{"formula": "P21/c ZrO2 with 6.25% of the cations replaced by Sc and 6.25% by V", "case": "zero pressure, one Zr28Sc2V2O64 SQS", "xc": "r²SCAN", "remark": "not checked against measurements", "mean electronic dielectric constant": 5.01}
{"formula": "Bi-doped tetragonal (P42/nmc) Hf0.5Zr0.5O2 with Bi on 18.8% of cation sites and compensating vacancies on 4.69% of O sites", "case": "zero pressure, one Hf13Zr13Bi6O61 SQS", "xc": "r²SCAN", "remark": "not checked against measurements; the tetragonal cell is distorted, and is tetragonal only on average", "mean electronic dielectric constant": 5.15}
{"formula": "Ca-doped tetragonal (P42/nmc) HfO2 with Ca on 3.12% of cation sites and compensating vacancies on 1.56% of O sites", "case": "Hf31CaO63 SQS supercell, one configuration, matched to the polar phase's (111) plane at 0% biaxial strain, own lowest-energy orientation", "xc": "r2SCAN+rVV10", "remark": "not checked against measurements; the tetragonal cell is distorted, and is tetragonal only on average", "mean electronic dielectric constant": 4.69}
{"formula": "La,Ti-codoped t-HfO2 (P42/nmc) with 12.5% La and 6.25% Ti on the cation sublattice and 3.12% of O sites vacant for charge compensation", "case": "zero pressure, one Hf26La4Ti2O62 SQS", "xc": "GGA-PBEsol", "remark": "not checked against measurements; the tetragonal cell is distorted, and is tetragonal only on average", "mean electronic dielectric constant": 5.18}
{"formula": "polar orthorhombic (Pca21) Hf0.5Zr0.5O2 with In on 12.5% of the cation sites and Ta on 12.5% of the cation sites", "case": "zero pressure, one Hf12Zr12In4Ta4O64 SQS", "xc": "HSE", "remark": "not checked against measurements", "mean electronic dielectric constant": 4.59}
{"formula": "monoclinic (P21/c) ZrO2 with Ce on 12.5% of the cation sites, with the dopants filling adjacent cation planes in turn, normal to the polar phase's c axis", "case": "stress-free, Zr28Ce4O64 cell", "xc": "r2SCAN+rVV10", "remark": "not checked against measurements", "mean electronic dielectric constant": 5.12}
{"formula": "HfO2 in the tetragonal P42/nmc phase with 3.12% anion-site N substitution and compensating vacancies on 1.56% of the O sites", "case": "epitaxially constrained to the polar phase's +2% biaxially strained (111) plane, in its own most stable orientation, Hf32O61N2 cell", "xc": "LDA", "remark": "not checked against measurements; the tetragonal cell is distorted, and is tetragonal only on average", "mean electronic dielectric constant": 5.24}
{"formula": "polar orthorhombic (Pca21) ZrO2 with In on 6.25% of the cation sites and Nb on 6.25% of the cation sites", "case": "stress-free, one quasi-random Zr28In2Nb2O64 cell", "xc": "LDA", "remark": "not checked against measurements", "mean electronic dielectric constant": 5.58}
{"formula": "polar orthorhombic (Pca21) ZrO2 with Lu on 6.25% of the cation sites and Ta on 6.25% of the cation sites", "case": "zero pressure, one Zr28Lu2Ta2O64 SQS", "xc": "LDA", "remark": "not checked against measurements", "mean electronic dielectric constant": 5.50}
{"formula": "Fe-doped tetragonal (P42/nmc) ZrO2 with Fe on 6.25% of cation sites and compensating vacancies on 1.56% of O sites", "case": "zero pressure, one Zr30Fe2O63 SQS", "xc": "HSE", "remark": "not checked against measurements; the cell is held, and may deform if free", "mean electronic dielectric constant": 4.74}
{"formula": "tetragonal polymorph of ZrO2 (P42/nmc) with 3.12% of its cation sites taken by Y and 3.12% by Nb", "case": "zero pressure, one Zr30YNbO64 SQS", "xc": "LDA", "remark": "not checked against measurements", "mean electronic dielectric constant": 5.60}
{"formula": "tetragonal (P42/nmc) Hf0.75Zr0.25O2 with Al on 12.5% of the cation sites and compensating vacancies on 3.12% of the O sites", "case": "stress-free, one quasi-random Hf21Zr7Al4O62 cell", "xc": "r²SCAN", "remark": "not checked against measurements; the tetragonal cell is distorted, and is tetragonal only on average", "mean electronic dielectric constant": 4.55}